Simulation summary

H* on EtCp-precovered Ru(0001) (1.3 EtCp/nm²) (A = 1.59 nm²) was studied in RPBE//rev-vdW-DF2 (remark: the same calculation in rev-vdW-DF2 missed its lab check on clean surfaces; the clean surface's cell may differ in width), where its change in adsorption energy from the clean surface (positive if weaker) equals 0.24 eV.
the reaction Ni(cyclo[C(CHCH3)CHCHCHCH])(EtCp)* → Ni(EtCp)* + cyclo[C(CHCH3)CHCHCHCH]* on Ni/Si-terminated NiSi(111) was studied in r²SCAN+rVV10//rev-vdW-DF2 (remark: this method puts whole depositions too far uphill), where its reaction energy (each species adsorbed separately) equals -1.11 eV.
Within r²SCAN+rVV10, a free-standing (111) film of 5 cation layers cut from polar orthorhombic (Pca21) HfO2 (polar axis c, with 3 H2O taken up on each face per 45 Å² cell) (remark: the same calculation in HSE06 missed its lab check; sensitive to the arrangement of H; the k-mesh can miss a band edge) is found to have an ionisation energy (from the bulk band edge, polarization's positive face) of 5.52 eV and an ionisation energy (from the bulk band edge, polarization's negative face) of 7.61 eV.
Within ωB97X-D3(BJ), the TS for gas-phase protolytic ligand exchange between TiBr₄ and (CH₃)₂NNH₂ forming Ti(CH₃N(CH₃)NH)Br₃ with release of HBr (singlet reaction channel) is found to have a magnitude of the imaginary frequency of 82 cm-1 and a total Hirshfeld charge on the first reactant's atoms of -0.42 e.
Within r²SCAN on r²SCAN+rVV10 geometries, a C atom (bonded to H, O and 2 C) of intact adsorbed AlMe2(OiPr) on (0001)-oriented crystalline SiO$_2$ (α-quartz) with 9.7 geminal surface hydroxyls per nm² (coverage 0.70 × 10¹⁴ cm⁻²) is found to have a Bader charge of C (ground state) of 0.55 e, a Bader charge of C (with the core hole, counting its charge) of -0.55 e and an adsorbate's gain of Bader electrons with the core hole (which overstates the charge transfer) of 0.07.
a parallel bilayer of BN with its upper layer shifted 1/6 of the cell's long diagonal from Ab Ab stacking (at +1% biaxial strain, sites lettered from the bottom, anions in capitals, Ab Bc is at 1/3) was studied in r²SCAN+rVV10 (remark: not checked against measurements), where its energy relative to Ab Bc stacking equals 16.15 meV per unit cell, its interlayer spacing between the facing atomic planes equals 3.444 Å and its electrostatic potential step (vacuum above minus below) equals 28.5 mV.
The reaction Hf(NEtMe)4 → Hf(NEtMe)3* + NEtMe* (dissociative adsorption) on bare (0001) surface of α-Al$_2$O$_3$ (surface supercell of 1.37 nm²) was studied in RPBE//r²SCAN+rVV10 (remark: r2SCAN+rVV10 missed its lab check on barriers; the saddle may be that of another motion), where its activation barrier (from the adsorbed state) equals 0.45 eV, its transition-state energy (relative to the separated reactants) equals -1.91 eV and its reverse barrier equals 0.24 eV.
The etch step (*N)SiF3 + HF(g) → *NH + SiF4(g) (HF breaking the last Si-N back bond; once the site has reacted with 2 HF) on β-Si$_3$N$_4$(0001) slab capped with 6.0 OH/nm² and 6.0 NH/nm² (in-plane cell area of 1.50 nm²) was studied in HSE06-D3(BJ)//r²SCAN+rVV10 (remark: not checked against measurements; the reference surface relaxed to a lower form; the surface is metastable, as it has a lower form), where its adsorption energy before reaction (negative if bound) equals -0.61 eV, its reaction energy (from the separated reactants to the separated products) equals -0.67 eV, its reaction energy (from the separated reactants to the adsorbed products, before desorption) equals -0.94 eV and its desorption energy of the gaseous product equals 0.26 eV.
A free-standing 1.1 nm thick (100) film of cobalt monosilicide in P2$_1$3, #198 (at 300 K, transport along the better-conducting in-plane <100> axis, 20 atomic layers thick, two Co/Si surfaces each cut 1.32 Å above the adjacent Co/Si layer) was studied in r2SCAN (remark: not checked against measurements; magnetic here, unlike the bulk, perhaps spuriously; functionals differ widely on its moments), where its ballistic conductance per width equals 2.37 G₀/nm, its ballistic conductance per cross-sectional area equals 0.168 ×10¹⁵ S/m², its ratio to the bulk's ballistic conductance per area equals 2.55, its ratio to the bulk's conductivity (at the same constant relaxation time) equals 2.69 and its share of the ballistic conductance in the majority spin channel equals 50 %.
PH$_3$ on Si(100)-(2×1) with each dimer atom capped by a single F (intact molecule, surface coverage 0.85 nm^-2) was studied in rev-vdW-DF2//r²SCAN+rVV10 (remark: not checked against measurements), where its adsorption energy (negative if bound) equals -0.29 eV.
Within r²SCAN-D4//ωB97X-D3(BJ), the gas-phase ion-pair formation e⁻ + W(C6H6)(CO)3 → W(C6H6)(CO)2⁻ + CO⁺ + e⁻ (remark: not checked against measurements) is found to have a thermochemical threshold energy at 0 K of 15.15 eV.
the aqueous oxidation of the Ge-H bond of Ge(GeH3)2F-H (a cluster model of germanium) by peracetic acid (3 further explicit waters, etchant at 1 mol/L, multistep oxidation) was studied in PBE0-D3(BJ)/SMD//B3LYP-D4 (remark: this method missed its lab check), where its Gibbs energy of the reactant complex relative to the separated reactants (25 °C) equals 23.0 kJ/mol, its Gibbs energy of the intermediate relative to the separated reactants (adduct, 25 °C) equals 25.9 kJ/mol, its Gibbs energy of the second transition state relative to the separated reactants (Ge-O forms, H-O forms, Ge-H breaks, Ge-O breaks and O-O breaks, 25 °C) equals 99.1 kJ/mol and its Gibbs energy of the product complex relative to the separated reactants (25 °C) equals -362.8 kJ/mol.
gaseous In(allyl)Me (name: (allyl)(methyl)indium) was studied in ωB97M-V//ωB97X-D3(BJ) (remark: a structure keeps a stray imaginary mode), where its change in the anion's energy on relaxing from the neutral's geometry equals -0.41 eV.
Within ωB97M-V/SMD//B3LYP-D4, the aqueous cleavage of the Si-N bond of Si(OH)3-NH2 (a cluster model of silicon nitride) by F⁻ (no further explicit waters, etchant at 1 mol/L, associative path) (remark: this method missed its lab check; with so few waters the separated reactants lie too high, so the etchant seems too reactive; ωB97M-V's Si-N barriers are far below those from measured etch rates) is found to have a Gibbs energy barrier at 25 °C (largest rise from the reactants or any minimum reached first) of 53.3 kJ/mol, a log10 of the Eyring rate per bond in s⁻¹ (25 °C, 1 mol/L of etchant) of 3.5 and a log10 of the second-order Eyring rate constant per bond in L mol⁻¹ s⁻¹ (25 °C, dilute limit) of 8.9.
Within RPBE, the self-adatom on the (331) surface of face-centered cubic aluminum (without surface reconstruction) (remark: not checked against measurements) is found to have a formation energy (against the bulk) of 0.21 eV.
Within transition-state theory on r²SCAN-D4//PBE0-D3(BJ), the gas-phase reaction Ca(OEt)2 → Ca(OH)(OEt) + C2H4 (remark: not checked against measurements) is found to have a log10 of the high-pressure rate constant in s⁻¹ (200 °C) of -15.0, a log10 of the high-pressure rate constant in s⁻¹ (300 °C) of -10.0 and a log10 of the high-pressure rate constant in s⁻¹ (400 °C) of -6.5.